Calculated properties

When the reaction CH2CCHCCH* → CH2CCH* + CHC* on Mo(111) is calculated with optB88-vdW//rev-vdW-DF2 (remark: not checked against measurements), the reaction energy E_rxn, non-interacting separate adsorbates is -0.88 eV.

When the reaction SiH4 → SiH3* + H* (opening one of the surface's Si-Si bonds) on dimerized Si(100)-(2×1) surface saturated with one H atom per dimer atom (1.18 nm² cell) is calculated with ωB97M-V//r2SCAN+rVV10 (remark: not checked against measurements), the reaction energy from the separated reactants to the adsorbed products is -0.28 eV.